First-principles data

crystal	space group	case	theory	remark	result
monoclinic ScSb3Se4Te2	Pm, monoclinic	2D slab, 1L nanosheet	MVS	-	computed band gap Eg 1.37 eV
cubic Ti4Fe4Co3IrIn4	P-43m, cubic	-	DFT-PBEsol	-	E_form -0.26 eV atom⁻¹
monoclinic SnGe9	Cm, monoclinic	In dopant on a Ge site (InGe) (site 4 of 5), 1/27 substitution	DFT-PBEsol	-	ΔE_sub 0.52 eV
tetragonal HfRhPtIn(100) surface	I-4m2, tetragonal	film 6.3 angstroms in thickness	DFT (LDA)	-	D(E) averaged from about 0.2 eV below to about 0.2 eV above EF 0.794 states/eV per atom
orthorhombic Cr5Pt3	Cmmm, orthorhombic	Al dopant on a Pt site (AlPt) (next to 8 Cr and 4 Pt), 1/12 substitution	DFT-PBEsol	doubtful: the cells may be in different spin or electronic states, so their differences needn't come from the stated change	D(E) averaged from about 0.4 eV below to about 0.4 eV above EF 0.895 states/eV per atom; DOS spin polarization near EF 5.32 %; total spin moment ms of the cell 0.382 Bohr magnetons
rhombohedral Be6NiZn	R-3m, rhombohedral	-	SG4	-	D(E) averaged from about 0.2 eV below to about 0.2 eV above EF 0.193 states/eV per atom
trigonal FeCo7Pd4	P3m1, trigonal	-	DFT-HSE06	doubtful: it includes the strain energy of another functional's geometry	E_form -0.13 eV atom⁻¹
Au7Ag2	P-31m	-	EAM (force field)	-	compression modulus 153 GPa
orthorhombic ZrCuGaSe3	Cmcm, orthorhombic	-	PET-OMAD-S (machine-learned potential)	without LO-TO splitting	ω_max(Γ) 231 cm^-1
LuPtP	P-6m2	-	DFT-HSE06	-	D(E) averaged from about 0.2 eV below to about 0.2 eV above EF 0.286 states/eV per atom; mean Fermi speed 7.101 10⁵ m/s
Ba2Pd6SiAs	R-3m	-	DFT-PBEsol	-	lattice parameter along the a axis 6.655 Å; lattice parameter c 16.23 Å
rhombohedral BaMgAgAl	R3m, rhombohedral	-	DFT-PBEsol	-	V/N 28.4 A^3/atom
cubic V4AlSe8	F-43m, cubic	Sn dopant on a vanadium site (Sn_V), 1/8 substitution	DFT-PBEsol	-	largest atomic spin magnetic moment 1.450 Bohr magnetons
orthorhombic CsRb4Br5(001) surface	Immm, orthorhombic	film 12.2 angstroms in thickness	DFT (LDA)	-	EA 2.02 eV
trigonal Pt5S3Se6Te	P3m1, trigonal	neutral interstitial Li atom (Li_i), 45-atom host supercell	r2SCAN+D3(BJ)	-	maximum host-atom displacement 0.291 Å
orthorhombic FeCo2Si2	Pmma, orthorhombic	-	MACE-MPA-0 (machine-learned potential)	-	E_form -0.36 eV atom⁻¹